Computed values

Within HSE06 hybrid DFT, the (112̄0) surface of calcium nitride chloride (Ca₂NCl) (P6₃/mmc, #194) (7.2 Å film) is found to have a surface energy γ of 0.91 J m⁻². Within PET-OMat-S (machine-learned potential), CoPt6Ni5 (Cmmm) is found to have a compression modulus of 206 GPa. Within HSE06 hybrid DFT, a neutral K vacancy in KInH (R-3m) (24-atom cell) (remark: doubtful) is found to have a total magnetic moment per cell of 0.000 Bohr magnetons and a largest on-site spin moment of 0.000 Bohr magnetons. Ru substituting for Fe in Sr3TiFe2O9 (P-3m1) (1 in 6) was studied in r2SCAN+rVV10, where its ΔE_sub equals 0.70 eV. Within r2SCAN meta-GGA, a neutral As vacancy (site 1 of 3) in Ga₇As₅Sb₂ (Imm2, #44) (28-atom cell) is found to have an average outward relaxation of the first-neighbor shell around the defect of -0.270 angstrom and a maximum host-atom displacement Δr_max of 0.974 angstrom. Within MACE-MPA-0 (machine-learned potential), LaNiGeN (P4/nmm, #129) is found to have a lowest Γ-point phonon frequency excluding acoustic modes (imaginary reported as negative) of 69.35 cm-1. Within r2SCAN+rVV10, a neutral H interstitial defect in Cs₂BeO₂ (C2/m, #12) (30-atom cell) is found to have a total magnetic moment per cell of 0.926 Bohr magnetons and a largest on-site spin moment of 0.043 Bohr magnetons. Within GGA-PBEsol, a neutral N interstitial in Ta3Ni (Pm-3n) (32-atom cell, Ni-rich) is found to have a defect formation enthalpy ΔHf of -0.66 eV. Y₅IrZn₄(110) surface (P4/mmm, #123) (9.9 Å film) was studied in r2SCAN+SOC, where its density of states N(E) averaged over approximately EF ± 0.2 eV equals 0.763 states/eV per atom. CSi3 (P-4m2) was studied in GGA-PBEsol, where its density of states N(E) averaged over approximately EF ± 0.4 eV equals 0.108 states/eV per atom. Within r2SCAN+SOC, Ag₃Cu₂Al₂(112̄0) surface (R3m, #160) (7.0 Å film) is found to have a vacuum work function of 4.27 eV. The (010) surface of SrY2Ni4Ga2 (C2/m) (4.1 Å film) was studied in GGA-PBEsol, where its surface energy γ equals 1.36 J m⁻². A neutral Sc vacancy (next to 12 Al, 1 La and 3 Sc) in LaSc₃Al₈ (P3m1, #156) (36-atom cell) was studied in DFT-LDA, where its density of states N(E) averaged over approximately EF ± 0.4 eV equals 0.590 states/eV per atom. Within HISS, CsLaSTe(112̄0) surface (R3m, #160) (11.2 Å film) is found to have a valence band maximum below the vacuum level of 4.57 eV. Within r2SCAN meta-GGA, a neutral Ti antisite on the Ge site in Ti₂VGe₂ (P4/mbm, #127) (30-atom cell, from the pure elements) is found to have a defect formation enthalpy ΔHf of 2.95 eV. Nb₅SiAs₂ (I4/mcm, #140) was studied in TM, where its density of states N(E) averaged over approximately EF ± 0.4 eV equals 0.546 states/eV per atom. digallium pentatelluride (Ga₂Te₅) (C2/m, #12) was studied in rVV10, where its heat of formation equals -0.21 eV per atom. Within r2SCAN+D3(BJ), Ca at the Sn position in 1T-tin diselenide (P3̄m1, #164) (1 in 9) is found to have a ΔE_sub of -0.94 eV. Within HSE06 hybrid DFT, Ca₆Sn₂O(101̄0) surface (P3̄m1, #164) (11.9 Å film) (remark: doubtful: it includes the strain energy of another functional's geometry) is found to have a surface energy γ of 0.82 J m⁻². Within HSE06 hybrid DFT, YPdGa₂(010) surface (Cmcm, #63) (5.0 Å film) is found to have a calculated band gap Eg of 0.00 eV. Within PET-OMat-S+D3(BJ) (machine-learned potential), GaSI (Pmn2₁, #31) is found to have a mean atomic volume of 28.8 A^3/atom. Within mBEEF, S at the Te position (next to 3 Cu and 1 Sn) in Cu₂SnTe₃ (Cm, #8) (1 in 15) is found to have a density of states N(E) averaged over approximately EF ± 0.4 eV of 0.184 states/eV per atom. Within BLYP, ScIrCoGa(110) surface (F4̄3m, #216) (12.9 Å film) is found to have a density of states N(E) averaged over approximately EF ± 0.2 eV of 0.563 states/eV per atom. Si at the Cu position in beta-PdCu (25% Si) was studied in DFT-LDA, where its density of states N(E) averaged over approximately EF ± 0.4 eV equals 0.388 states/eV per atom.